Calculated properties

With DFT-PBEsol, we obtain for a 2D form of SnGeS2Se2 (Pm) (1L) (remark: doubtful) an E_vac − E_CBM of 5.77 eV. Calculations on a CsLuS2(11-20) slab (P6_3/mmc) (film 5.9 angstroms in thickness) with HSE06@PBE yield an E_vac − E_CBM of 1.56 eV.